First-principles data

According to PBEsol+DMFT, CrAu5 (space group Cmmm) has a largest lasting moment of a d shell in the paramagnet of 4.473 μB and a largest instantaneous moment of a d shell of 4.537 μB.

At the HSE06 hybrid DFT level, a nanosheet of GeSb<sub>2</sub>Te<sub>4</sub> (remark: doubtful) shows an ionization potential of 5.40 eV.

At the r2SCAN+SOC level, Pb substituting for Ti in HfTi4N4 (space group I4/m) (1 in 16) (remark: doubtful: it includes the strain energy of another functional's geometry) shows a substitution energy of 7.95 eV.

At the PET-OMat-S (machine-learned potential) level, the (100) surface of AlSnS2 (space group I4/mcm) (7.8 Å film) shows a surface energy of 0.07 J/m².